Simulation summary

When monoclinic Rb<sub>3</sub>KAg<sub>2</sub>P<sub>2</sub> (Pm) is calculated with r2SCAN+rVV10, the formation energy is -0.4 eV/atom. When tetragonal Ba<sub>3</sub>SrCa<sub>4</sub> (I4/mmm) is calculated with r2SCAN meta-GGA, the formation energy is 0.0 eV/atom. When CsAgBiF6 (P1) is calculated with r2SCAN meta-GGA, the formation energy is -2.2 eV/atom. When tetragonal Zr<sub>2</sub>RhGa<sub>2</sub> (P4/mbm) is calculated with r2SCAN meta-GGA, the formation energy is -0.8 eV/atom.